Computed values

Q: What does Kwant, on bands from HSE06 with spin-orbit coupling give for actinium mononitride (space group P6₃mc, No. 186) (donors: 5, acceptors: 5, bias: 0.97) (remark: for an indirect gap, without phonons)?
A: The tunneling current density at 0.97 V reverse bias is -2.76 log₁₀ of A/cm².